## amorphous oxide with a metal composition of In:Ga:Zn = 1:4:1, O atom (bonded to 2 Ga and 2 Zn; 2.55 Å from the defect) at interstitial H (charge +1; as a hydroxyl; nearest metals Ga at 2.3 Å, Ga at 2.4 Å, Zn at 2.5 Å, Zn at 2.6 Å and Ga at 3.1 Å)
r2SCAN results
remark: such values missed their lab check; a learned potential made the glass
¹⁷O quadrupole coupling C_Q (eQV_zz/h): 1.73 MHz
asymmetry η_Q of the quadrupole coupling tensor: 0.63

## amorphous oxide with a metal composition of In:Ga:Zn = 3:1:2, O atom (bonded to 1 In and 2 Ga; 2.30 Å from the defect) at interstitial H (charge -1; as a hydroxyl; nearest metals Zn at 2.4 Å, Zn at 2.5 Å, Ga at 2.9 Å, Ga at 3.2 Å and In at 3.3 Å)
LAK on r2SCAN geometries results
remark: such values missed their lab check; a learned potential made the glass; it may ionize in a larger cell; metals trap two of the electrons, and in HSE06 such forms are almost never as stable as charge +1; includes a lasting rearrangement of the glass
¹⁷O quadrupole coupling C_Q (eQV_zz/h): 4.15 MHz

## amorphous In-Ga-Zn oxide (In:Ga:Zn = 5:1:3), O atom (bonded to 4 In; 3.85 Å from the defect) at interstitial H (charge +1; as a hydroxyl; nearest metals In at 2.5 Å, In at 2.6 Å, Zn at 2.6 Å, In at 2.7 Å and Zn at 2.7 Å)
r2SCAN results
remark: such values missed their lab check; a learned potential made the glass
¹⁷O quadrupole coupling C_Q (eQV_zz/h): 1.91 MHz
asymmetry η_Q of the quadrupole coupling tensor: 0.56

## In2O3 in the amorphous phase, O atom (bonded to 4 In; to 3 In without the defect; 3.92 Å from the defect) at interstitial H (charge -1; as a hydroxyl; nearest metals In at 2.5 Å, In at 2.6 Å, In at 2.6 Å, In at 2.7 Å and In at 3.0 Å)
r2SCAN results
remark: such values missed their lab check; a learned potential made the glass; it may ionize in a larger cell; metals trap two of the electrons, and in HSE06 such forms are almost never as stable as charge +1; includes a lasting rearrangement of the glass
¹⁷O quadrupole coupling C_Q (eQV_zz/h): 2.76 MHz
asymmetry η_Q of the quadrupole coupling tensor: 0.22

## non-crystalline Ga-Zn oxide of metal composition Ga:Zn = 5:1, O atom (bonded to 3 Ga; to 2 Ga and 1 Zn without the defect; 2.59 Å from the defect) at interstitial H (charge -1; as H on metal; nearest metals Ga at 1.6 Å, Zn at 2.0 Å, Ga at 3.1 Å, Zn at 3.1 Å and Zn at 3.2 Å)
HSE06 on r2SCAN geometries results
remark: such values missed their lab check; a learned potential made the glass; usually not the lowest form at this charge; includes a lasting rearrangement of the glass
¹⁷O quadrupole coupling C_Q (eQV_zz/h): 3.99 MHz

## amorphous oxide with a metal composition of In:Ga:Zn = 10:1:1, O atom (bonded to 3 In; 2.85 Å from the defect) at an O vacancy with one H 2.1 Å away (charge -1; as H on metal; the missing O was bonded to 3 In and 1 Zn; the metals nearest to the vacant site are In at 1.6 Å, In at 1.8 Å, Zn at 2.4 Å, In at 2.8 Å and In at 3.5 Å)
HSE06 on r2SCAN geometries results
remark: such values missed their lab check; a learned potential made the glass; it may ionize in a larger cell; metals trap two of the electrons, and in HSE06 such forms are almost never as stable as charge +1
¹⁷O quadrupole coupling C_Q (eQV_zz/h): 2.95 MHz

## amorphous In-Ga-Zn oxide (In:Ga:Zn = 5:1:6), O atom (bonded to 3 In and 1 Zn; 2.92 Å from the defect) at an O vacancy holding one H (charge +1; as H on metal; the missing O was bonded to 3 In and 1 Zn; nearest metals Zn at 2.0 Å, In at 2.3 Å, In at 2.4 Å, In at 2.8 Å and In at 2.8 Å)
LAK on r2SCAN geometries results
remark: such values missed their lab check; a learned potential made the glass
¹⁷O quadrupole coupling C_Q (eQV_zz/h): -2.19 MHz

## amorphous oxide with a metal composition of In:Ga:Zn = 2:3:1, O atom (bonded to 1 In and 2 Ga at 1.88 to 2.08 Å), defect-free, quenched sample 4
r2SCAN results
remark: such values missed their lab check; a learned potential made the glass
¹⁷O quadrupole coupling C_Q (eQV_zz/h): 5.09 MHz
asymmetry η_Q of the quadrupole coupling tensor: 0.74

## amorphous In-Zn oxide (In:Zn = 1:5), O atom (bonded to 1 In and 3 Zn at 1.97 to 2.14 Å), defect-free, quenched sample 4
r2SCAN results
remark: such values missed their lab check; a learned potential made the glass
¹⁷O quadrupole coupling C_Q (eQV_zz/h): 3.87 MHz
asymmetry η_Q of the quadrupole coupling tensor: 0.35

## non-crystalline In-Ga oxide of metal composition In:Ga = 1:5, O atom (bonded to 1 In and 2 Ga; 3.74 Å from the defect) at an O vacancy (charge +2; the missing O was bonded to 1 In and 2 Ga; nearest metals Ga at 2.1 Å, In at 2.3 Å, Ga at 3.1 Å, Ga at 3.5 Å and In at 3.6 Å)
r2SCAN results
remark: such values missed their lab check; a learned potential made the glass
¹⁷O quadrupole coupling C_Q (eQV_zz/h): 3.94 MHz
asymmetry η_Q of the quadrupole coupling tensor: 0.44

## non-crystalline In-Zn oxide of metal composition In:Zn = 2:1, O atom (bonded to 2 In and 2 Zn; 3.13 Å from the defect) at an O vacancy holding one H (charge +1; as H on metal; the missing O was bonded to 3 In and 1 Zn; nearest metals In at 2.1 Å, Zn at 2.4 Å, In at 2.6 Å, In at 2.7 Å and In at 3.0 Å)
LAK on r2SCAN geometries results
remark: such values missed their lab check; a learned potential made the glass; includes a lasting rearrangement of the glass
¹⁷O quadrupole coupling C_Q (eQV_zz/h): 2.68 MHz

## amorphous Ga-Zn oxide (Ga:Zn = 2:1), O atom (bonded to 2 Ga and 2 Zn; 3.30 Å from the defect) at interstitial H (charge +1; as a hydroxyl; nearest metals Ga at 2.4 Å, Ga at 2.5 Å, Zn at 2.5 Å, Ga at 2.6 Å and Ga at 3.4 Å)
LAK on r2SCAN geometries results
remark: such values missed their lab check; a learned potential made the glass; includes a lasting rearrangement of the glass
¹⁷O quadrupole coupling C_Q (eQV_zz/h): 3.00 MHz